Computed values

Calculations on vanadium replacing Si in quartz (silicon(IV) oxide) (space group P3₂21) (charge -1, spin 1, about C2 symmetry, nucleus: V with 4 O at 1.86 Å, part of the defect and with the most spin) with PBEsol on HSE06 geometries (remark: not checked against measurements) yield a ⁵¹V quadrupolar coupling constant of -0.33 MHz.

With hybrid DFT (HSE06), we obtain for vanadium replacing Ga in indium gallium zinc oxide (InGaZnO₄) (space group P2/m) (Ga and Zn ordered in rows, charge +1, spin 1/2, about Cs symmetry, nucleus: V with 5 O at 1.71 to 2.12 Å, part of the defect and with the most spin) (remark: not checked against measurements) a ⁵¹V quadrupolar coupling constant of -8.33 MHz and an electric field gradient asymmetry parameter of 0.04.

Calculations on vanadium in an interstitial position in diamond cubic elemental silicon (charge +1, spin 2, about D2d symmetry, nucleus: V with 10 Si at 2.47 to 2.75 Å, part of the defect and with the most spin) with r2SCAN on HSE06 geometries (remark: not checked against measurements; the ground state is unsure) yield a ⁵¹V quadrupolar coupling constant of -3.53 MHz.

Calculations on vanadium replacing Zn in wurtzite zinc monoxide (charge +2, spin 1/2, about Cs symmetry, nucleus: V with 4 O at 1.80 to 1.82 Å, part of the defect and with the most spin) with DD-PBE0 on HSE06 geometries (remark: not checked against measurements) yield a ⁵¹V quadrupolar coupling constant of -8.71 MHz.